When Rb (A2 (bcc), Im-3m) is measured, the work function is 2.13 eV (thermionic emission). At the MS1 level, the (001) surface plane of tetragonal Rb (space group I4/mmm) (5.3 Å thick) shows a work function of 1.88 eV.

According to r²SCAN, the (001) surface plane of orthorhombic PdZrGe (space group Pnma) (11.5 Å thick) has a work function of 3.56 eV.

At the PBEsol level, the (110) surface plane of tetragonal Al5NiCoRu3 (space group P4mm) (8.3 Å thick) shows a work function of 4.83 eV.

At the SOGGA level, a sheet of ZrTe2 (space group P63mc) (2 layers) (remark: doubtful: the result may have an error that comes from the set-up or the analysis) shows a work function of 4.89 eV.

At the HSE12s level, the (100) surface plane of tetragonal ZnCoIr2 (space group I-4m2) (5.5 Å thick) (remark: doubtful) shows a work function of 4.74 eV.

At the HSE06 level, the (110) surface plane of tetragonal Al2Zn2Ca (space group P4/nmm) (8.3 Å thick) shows a work function of 3.88 eV.

According to PBEsol, the (110) surface of Y5NiSe4 (space group I4/m) (12.6 Å film) has a work function of 3.21 eV.

According to PBEsol, the (11-20) surface plane of trigonal MoTi2HfN4 (space group P-3m1) (4.4 Å thick) has a work function of 3.52 eV.

According to r²SCAN, the (110) surface plane of tetragonal Ag4AuBa5 (space group P4/mmm) (5.6 Å thick) has a work function of 2.14 eV.

At the GAM level, the (010) surface plane of monoclinic Ti2NbHfC4 (space group Cm) (6.3 Å thick) shows a work function of 3.52 eV.

According to AM05, the (100) surface plane of tetragonal ZrLaSi (space group P4/nmm) (8.5 Å thick) has a work function of 2.14 eV.

According to PBEsol, the (11-20) surface plane of trigonal Ni2LaMgSi2 (space group P-3m1) (6.1 Å thick) has a work function of 3.99 eV.